Crystal; Space group; System; Theory; Remark; Result
(110)-oriented tetragonal TiWRu₂ surface; P4/mmm, No. 123; 10.4 Å slab; PBEsol; -; electron work function 4.67 eV
(11-20)-oriented trigonal zinc silicon nitride surface; P3m1, No. 156; 4.6 Å slab; RPBE; -; electron affinity χ 4.15 eV
(11-20)-oriented hexagonal magnesium diboride surface; -; 6.2 Å slab; PBEsol; -; electron work function 4.37 eV
Li2AgIn; F-43m; neutral In-on-Ag antisite, 32-atom cell; r2SCAN; -; "average outward displacement of the defect's nearest neighbors 0.071 Å; max. displacement of host atoms 0.073 Å"
cubic ordered K₀.₇₅Na₀.₂₅; Fm-3m, No. 225; -; PBEsol; -; "theoretical density 0.964 g/cm³; nearest-neighbor distance averaged over all atoms 4.282 Å; cell parameter a 9.889 Å; average distance between K and its 8 nearest neighbours 4.282 Å; average distance between Na and its 8 nearest neighbours 4.282 Å"
rhombohedral ordered AlTe₀.₅Se₀.₅; R3m, No. 160; sheet, 2-layer stack; PBE+D3(BJ); -; electron affinity χ 3.88 eV
orthorhombic PtPdSi₂; Pmc2₁, No. 26; -; PBEsol; -; "cell parameter a 3.534 Å; lattice parameter b 6.003 Å; lattice constant c 5.549 Å; theoretical density 10.09 g/cm³; nearest-neighbor distance averaged over all atoms 2.425 Å; separation of the closest pair of atoms 2.410 Å"
CrB2; -; (11-20) film, about 7 Å thick; r2SCAN; doubtful; electron work function 5.63 eV